{"formula": "bare monoclinic WO3(001)", "case": "ordered monolayer of the carboxylic acid C7H5F9O2 (R-COOH → RCOO* + H*, R = 1H,1H,2H,2H-perfluorohexyl, H* on a surface anion), 3.69 molecules per nm², 2 per cell", "xc": "rev-vdW-DF2", "remark": "not checked against measurements; protons moved, so the layer isn't quite the equation's product", "monolayer formation energy per molecule from the uncoated substrate and the vapor (negative values favorable) [eV]": -1.76, "reaction energy per unit area relative to the uncoated surface and gas-phase molecules (negative = favorable) [eV/nm²]": -6.5}
{"formula": "clean Ta(110) single-crystal surface", "case": "ordered monolayer of the thiol C6H5F9S (R-SH → RS* + ½ H2, R = 1H,1H,2H,2H-perfluorohexyl), 2-molecule cell, 3.72 molecules/nm²", "xc": "r²SCAN+rVV10 on rev-vdW-DF2 geometries", "remark": "not checked against measurements", "monolayer formation energy per molecule from the uncoated substrate and the vapor (negative values favorable) [eV]": -3.63, "surface work function prior to functionalisation [eV]": 5.01}
{"formula": "clean Al(111) single-crystal surface", "case": "ordered monolayer of the phosphonic acid C6H7O3P (R-PO(OH)2 → RPO3H* + ½ H2, R = phenyl), 2-molecule cell, 4.15 molecules/nm²", "xc": "BEEF-vdW on rev-vdW-DF2 geometries", "remark": "not checked against measurements; a thicker slab binds a little more weakly", "monolayer formation energy per molecule from the uncoated substrate and the vapor (negative values favorable) [eV]": -2.42}
{"formula": "uncovered (0001) surface of the hexagonal phase of La2O3", "case": "ordered monolayer of the carboxylic acid C5H10O2 (R-COOH → RCOO* + H*, R = butyl, H* on a surface anion), 2-molecule cell, 2.99 molecules/nm²", "xc": "optB88-vdW on rev-vdW-DF2 geometries", "remark": "not checked against measurements; includes a rearrangement of the surface", "monolayer formation energy per molecule from the uncoated substrate and the vapor (negative values favorable) [eV]": -2.32}
{"formula": "bare MgO(100)", "case": "ordered monolayer of the thiol C4H10S (R-SH → RS* + H*, R = butyl, H* on a surface anion), 4.55 molecules per nm², 2 per cell", "xc": "optB88-vdW on rev-vdW-DF2 geometries", "remark": "not checked against measurements; protons moved, so the layer isn't quite the equation's product", "monolayer formation energy per molecule from the uncoated substrate and the vapor (negative values favorable) [eV]": -0.99}
{"formula": "bare Co(0001)", "case": "ordered monolayer of the carboxylic acid C11H5F17O2 (R-COOH → RCOO* + ½ H2, R = 1H,1H,2H,2H-perfluorodecyl), 3.81 molecules per nm², 2 per cell", "xc": "optB88-vdW on rev-vdW-DF2 geometries", "remark": "not checked against measurements", "monolayer formation energy per molecule from the uncoated substrate and the vapor (negative values favorable) [eV]": -2.26}
{"formula": "bare Pt(111)", "case": "ordered monolayer of the carboxylic acid C5H10O2 (R-COOH → RCOO* + ½ H2, R = butyl), 3.75 molecules per nm², 1 per cell", "xc": "r²SCAN+rVV10 on rev-vdW-DF2 geometries", "remark": "not checked against measurements", "monolayer formation energy per molecule from the uncoated substrate and the vapor (negative values favorable) [eV]": -0.73, "surface work function prior to functionalisation [eV]": 5.85}
{"formula": "clean TiO2 anatase (101)", "case": "ordered monolayer of the phosphonic acid C11H23O3P (R-PO(OH)2 → RPO3H* + H*, R = undec-10-enyl, H* on a surface anion), 2-molecule cell, 5.17 molecules/nm²", "xc": "optB88-vdW on rev-vdW-DF2 geometries", "remark": "not checked against measurements; protons moved, so the layer isn't quite the equation's product", "monolayer formation energy per molecule from the uncoated substrate and the vapor (negative values favorable) [eV]": -3.16}
{"formula": "clean Re(0001) single-crystal surface", "case": "ordered monolayer of the thiol C8H18S (R-SH → RS* + ½ H2, R = octyl), 2-molecule cell, 4.36 molecules/nm²", "xc": "r²SCAN+rVV10 on rev-vdW-DF2 geometries", "remark": "not checked against measurements", "monolayer formation energy per molecule from the uncoated substrate and the vapor (negative values favorable) [eV]": -2.82, "surface work function prior to functionalisation [eV]": 5.17}
{"formula": "clean Ir(111) single-crystal surface", "case": "ordered monolayer of the amine C6H7N (R-NH2 → RNH2*, R = phenyl), 2-molecule cell, 3.93 molecules/nm²", "xc": "rev-vdW-DF2", "remark": "not checked against measurements; a thicker slab probably binds a little more strongly", "monolayer formation energy per molecule from the uncoated substrate and the vapor (negative values favorable) [eV]": -1.25, "reaction energy per unit area relative to the uncoated surface and gas-phase molecules (negative = favorable) [eV/nm²]": -4.9}
{"formula": "clean monoclinic HfO2(001)", "case": "ordered monolayer of the alcohol C10H5F17O (R-OH → RO* + H*, R = 1H,1H,2H,2H-perfluorodecyl, H* on a surface anion), 1-molecule cell, 3.79 molecules/nm²", "xc": "rev-vdW-DF2", "remark": "not checked against measurements; the surface may rebuild to a lower form", "monolayer formation energy per molecule from the uncoated substrate and the vapor (negative values favorable) [eV]": -2.70, "reaction energy per unit area relative to the uncoated surface and gas-phase molecules (negative = favorable) [eV/nm²]": -10.2}
{"formula": "bare RuO2(110)", "case": "ordered monolayer of the alcohol C4H10O (R-OH → RO* + H*, R = butyl, H* on a surface anion), 3.4 molecules per nm², 2 per cell", "xc": "optB88-vdW on rev-vdW-DF2 geometries", "remark": "not checked against measurements; r2SCAN+rVV10's magnetism here may be an artefact; without spin, though the layer may be magnetic", "monolayer formation energy per molecule from the uncoated substrate and the vapor (negative values favorable) [eV]": -2.13}
{"formula": "clean Ru(0001) single-crystal surface", "case": "ordered monolayer of the phosphonic acid C10H6F17O3P (R-PO(OH)2 → RPO3H* + ½ H2, R = 1H,1H,2H,2H-perfluorodecyl), 2-molecule cell, 3.17 molecules/nm²", "xc": "optB88-vdW on rev-vdW-DF2 geometries", "remark": "not checked against measurements", "monolayer formation energy per molecule from the uncoated substrate and the vapor (negative values favorable) [eV]": -3.16}
{"formula": "unfunctionalized AlN(10-10)", "case": "ordered monolayer of the sulfonic acid C18H38O3S (R-SO3H → RSO3* + H*, R = octadecyl, H* on a surface anion), 2-molecule cell, 2.59 molecules/nm²", "xc": "optB88-vdW on rev-vdW-DF2 geometries", "remark": "not checked against measurements", "monolayer formation energy per molecule from the uncoated substrate and the vapor (negative values favorable) [eV]": -7.01}
{"formula": "clean Ti(0001) single-crystal surface", "case": "ordered monolayer of the carboxylic acid C5H10O2 (R-COOH → RCOO* + ½ H2, R = butyl), 1-molecule cell, 4.49 molecules/nm²", "xc": "optB88-vdW on rev-vdW-DF2 geometries", "remark": "not checked against measurements; r2SCAN+rVV10's magnetism here may be an artefact; a carboxylate has bent over, and binds through its carbon too; without spin, though the layer may be magnetic", "monolayer formation energy per molecule from the uncoated substrate and the vapor (negative values favorable) [eV]": -5.39}
{"formula": "uncovered (110) surface of SnO2 with the rutile structure", "case": "ordered monolayer of the phosphonic acid C11H26NO3P (R-PO(OH)2 → RPO3H* + H*, R = 11-aminoundecyl, H* on a surface anion), 1-molecule cell, 2.33 molecules/nm²", "xc": "rev-vdW-DF2", "remark": "not checked against measurements; sensitive to the slab's thickness; protons moved, so the layer isn't quite the equation's product", "monolayer formation energy per molecule from the uncoated substrate and the vapor (negative values favorable) [eV]": -4.53, "reaction energy per unit area relative to the uncoated surface and gas-phase molecules (negative = favorable) [eV/nm²]": -10.6}